{"compound": "added nitrogen atom in amorphous Ta4N", "system": "no ZPVE, mean of per-cell values", "method": "DFT (r2SCAN)", "remark": "not checked against measurements; a learned potential made the glass", "energy change per atom on dissolving from N2 gas into the most stable site [eV]": -2.84}
{"compound": "reaction Si2H6* + Cl* → SiH3SiH2* + HCl* on Ni/Si-terminated NiSi(111) precovered with 6.9 Cl per nm²", "system": "surface cell area 1.16 nm²", "method": "RPBE//rev-vdW-DF2", "remark": "the surface itself rearranges", "reverse barrier referenced to the products adsorbed separately [eV]": 1.31}
{"compound": "β-Si3N4(0001) surface with 6.0 NH2/nm² and 6.0 NH/nm²", "system": "reaction N-H* + AlMeCl2 → N-AlCl2* + CH4 (first ligand exchange), 1.50 nm² supercell", "method": "r²SCAN+rVV10", "newly formed Al–N bond distance in the final state [angstrom]": 1.74}
{"compound": "CHCHCCHCHCHCO(a) → CHCHCHCCHCH(a) + CO(a) on the rhodium (100) surface", "method": "harmonic transition-state theory on rev-vdW-DF2", "remark": "this method missed its lab check on barriers", "log10 k_fwd (s⁻¹) at 200 °C": 4.4, "log10 k_fwd (s⁻¹) at 300 °C": 6.1, "log10 k_fwd (s⁻¹) at 400 °C": 7.2, "log10(k_rev/s⁻¹) at 300 °C, per site at unit coverages": 1.7}
{"compound": "initially bare Si(111), with adatoms and rest atoms (2×2), after adsorbing 11.7 I per nm²", "system": "reaction I(g) → I(surface), 1.53 nm² cell", "method": "r²SCAN+rVV10", "remark": "this method missed its lab check on metals; a rebuilt layer, which a real surface needn't reach", "mean ΔE_rxn from zero up to this coverage [eV]": -2.20}
{"compound": "outdiffusion of atomic fluorine at the aluminum/cobalt-terminated CoAl(110) surface", "system": "the most weakly bound atom of an adsorbed layer of 10.3 F atoms/nm² (7 per cell), with the others left on the surface, from its most stable site 2.15 to 4.3 Å deep to that on the surface", "method": "BEEF-vdW on rescaled rev-vdW-DF2 geometries", "remark": "not checked against measurements; the saddle leads to a state with another adatom moved; not the effective barrier, as the route passes a lower minimum that would trap the atom", "saddle-point energy relative to the initial site, ZPE not included [eV]": 0.04}
{"compound": "fluorinated m-HfO2(001) with 7.6 bridging F/nm²", "system": "O atom (bonded to Ru, and to Hf of the surface) of intact adsorbed RuO4, surface coverage 0.95 nm⁻²", "method": "HSE06 ΔSCF on r²SCAN+rVV10 geometries", "remark": "its lab check passed, but had no case like this; one of several forms of this termination; the surface is metastable, as it has a lower form; less sure, as electrons probably drifted into a level that the hole pulls down", "O 1s binding energy (referenced to the vacuum level of the adsorbate-free surface, calibrated to one measured line) [eV]": 538.44, "XPS chemical shift of O 1s from the substrate component [eV]": 1.96}
{"compound": "copper dialuminide", "space_group": "No. 140", "system": "substitutional-interstitial Ru-O pair (Ru on the Cu site), θ-phase, 96 lattice sites per supercell, pair distance 5.71 Å, sharing no host neighbours, O sitting next to 4 Al atoms", "method": "DFT (r2SCAN)", "remark": "not checked against measurements; may not be converged with the k-mesh", "binding energy E_b (positive values indicate an attractive interaction) [eV]": -0.008}
{"compound": "a-Ga-Zn-O (cation ratio Ga:Zn = 1:5)", "system": "H atom (of a hydroxyl; nearest O at 0.992 and 1.59 Å; its O has Zn at 2.01 Å (which has 4 O), Zn at 2.04 Å (4 O), Zn at 2.11 Å (4 O)) at interstitial H (charge -1; as a hydroxyl; nearest metals Zn at 2.4 Å, Ga at 2.4 Å, Zn at 2.5 Å, Zn at 2.7 Å and Zn at 2.7 Å)", "method": "DFT (r2SCAN)", "remark": "such values missed their lab check, which had only other elements; a learned potential made the glass; metals trap two of the electrons, and in HSE06 such forms are almost never as stable as charge +1; includes a lasting rearrangement of the glass", "²H quadrupole coupling C_Q (eQV_zz/h) [MHz]": 0.202, "quadrupolar asymmetry parameter η_Q": 0.01}
{"compound": "wurtzite GaN", "space_group": "P63mc", "system": "Mn on Ga's site next to P on N's site, charge +1, spin 3/2, about Cs symmetry, nucleus: Ga with 4 N at 1.92 to 1.98 Å, 2.89 Å from the atom with the most spin, mean of 2 alike", "method": "hybrid DFT (HSE06)", "remark": "the isotropic part lacks core polarization", "⁶⁹Ga principal hyperfine coupling constant (smallest in magnitude) [MHz]": 12.9, "intermediate-magnitude principal value of the ⁶⁹Ga hyperfine tensor [MHz]": 13.7, "principal value of A(⁶⁹Ga) with the greatest magnitude [MHz]": 16.5}
{"compound": "boron nitride", "space_group": "No. 216", "system": "point defect Si_i, dopant-favourable growth limit, μ_Si − μ_Si(elemental) = 0 eV", "method": "r²SCAN with HSE06 band edges", "remark": "a lower state may be missing; the guest may have taken a host atom's site; an unsure finite-size correction; not checked against measurements", "E_form at the VBM (q = +4) [eV]": 4.28}
{"compound": "ML NbOI2 (NbOI2 structure)", "system": "at +1% biaxial strain, uniform polarization reversal at fixed lattice, s is the path length over all atoms", "method": "r²SCAN+rVV10", "remark": "not checked against measurements", "metal polar displacement along the M–O chain axis at s = 0.05 Å on the switching path [angstrom]": 0.13, "metal polar displacement along the M–O chain axis at s = 0.1 Å on the switching path [angstrom]": 0.11, "metal polar displacement along the M–O chain axis at s = 0.16 Å on the switching path [angstrom]": 0.07, "metal polar displacement along the M–O chain axis at s = 0.25 Å on the switching path [angstrom]": 0.01, "metal polar displacement along the M–O chain axis at s = 0.31 Å on the switching path [angstrom]": 0.00}
{"compound": "glassy InGaZnO4", "system": "In atom (with a share of the trapped electrons; neighbours O at 2.17, 2.22 and 2.23 Å; nearest metal Zn at 2.58 Å; 1.42 Å from the defect) at an O vacancy with one H 2.7 Å away (charge -1; as H on metal; the missing O was bonded to 1 In and 3 Zn; the metals nearest to the vacant site are In at 1.4 Å, Zn at 2.2 Å, Zn at 2.4 Å, Zn at 3.0 Å and In at 3.2 Å)", "method": "LAK ΔSCF on r²SCAN geometries", "remark": "not checked against measurements; a learned potential made the glass; metals trap two of the electrons, and in HSE06 such forms are almost never as stable as charge +1; includes a lasting rearrangement of the glass; without the cell's charged background, about 0.2 eV higher per unit of positive charge", "indium 3d core-level binding energy minus its mean value in the film without defects [eV]": -0.32}
{"compound": "interstitial fluorine just below the silicon-terminated (011) surface of IrSi", "system": "b < a < c setting, F coverage 1.3 nm⁻², lowest-energy site ≤ 2.15 Å deep", "method": "RPBE on rescaled rev-vdW-DF2 geometries", "remark": "the same calculation in rev-vdW-DF2 missed its lab check on pure metals; a host atom moved far off its site", "absorption energy of fluorine with respect to gaseous HF minus half a molecule of H2 (negative values are exothermic) [eV]": 2.80, "energy relative to the F adatom [eV]": 4.26}
{"compound": "hydrogen interstitial defect in amorphous In-Si-Zn oxide of metal composition In:Si:Zn = 3:1:2", "system": "charge -1, hydroxyl O bonded to In at 2.12 and 2.13 Å, next O at 2.3 Å from H", "method": "DFT (r2SCAN)", "remark": "a learned potential made the glass; this method's wavenumbers just missed their lab check", "harmonic wavenumber of the O–H stretching mode [cm-1]": 3713, "O–H bond distance [angstrom]": 0.968, "Q_B(H) [e]": 0.57}
{"compound": "clean Mo(110)", "system": "Si atom (in SiH2; bonded to 2 H, and to 4 Mo of the surface) of reacted SiH3Cl (split into SiH2 (on Mo), H (on Mo) and Cl (on Mo)), surface coverage 0.89 nm⁻²", "method": "PBEsol ΔSCF on r²SCAN+rVV10 geometries", "remark": "not checked against measurements; other products may be lower", "Si 2p3/2 CLS (reference: Si bonded to 3 H and Cl in SiH3Cl gas, WF of the adsorbate-free surface added) [eV]": -3.97}